First-principles data

YSi3N5 in #19
functional: DFT-r2SCAN
remark: signs depend on the cell's orientation
piezoelectric stress coefficient (e14): 1.16 C/m²
piezoelectric stress coefficient (e25): 0.66 C/m²
piezoelectric stress coefficient (e36): 0.32 C/m²

ordered AlSb0.5P0.5 in #115
functional: r2SCAN+rVV10 and r2SCAN
remark: signs depend on the cell's orientation
piezoelectric stress coefficient (e15): -0.07 C/m²
piezoelectric stress coefficient (e31): -0.06 C/m²

AgAlSiS4 in #82
functional: DFT-r2SCAN
remark: signs depend on the cell's orientation
piezoelectric stress coefficient (e14): -0.16 C/m²
piezoelectric stress coefficient (e15): -0.14 C/m²
piezoelectric stress coefficient (e31): 0.02 C/m²
piezoelectric stress coefficient (e36): -0.20 C/m²

LaScO2S in #99
functional: DFT-r2SCAN
remark: signs depend on the cell's orientation
piezoelectric stress coefficient (e15): 0.23 C/m²
piezoelectric stress coefficient (e31): 0.11 C/m²
piezoelectric stress coefficient (e33): 0.77 C/m²

La5V2O12 in #5
functional: PBEsol+U
remark: signs depend on the cell's orientation
piezoelectric stress coefficient (e34): 0.65 C/m²
piezoelectric stress coefficient (e36): -0.14 C/m²

BaSrAgBi in #216
functional: r2SCAN+rVV10 and r2SCAN
remark: signs depend on the cell's orientation
piezoelectric stress coefficient (e14): 0.05 C/m²

NbP2S8 in #118
functional: DFT-r2SCAN
remark: signs depend on the cell's orientation
piezoelectric stress coefficient (e15): -0.01 C/m²
piezoelectric stress coefficient (e31): -0.05 C/m²

Ag2HgGeSe2S2 in C2
functional: r2SCAN+rVV10 and r2SCAN
remark: signs depend on the cell's orientation
piezoelectric stress coefficient (e34): -0.31 C/m²
piezoelectric stress coefficient (e36): 0.47 C/m²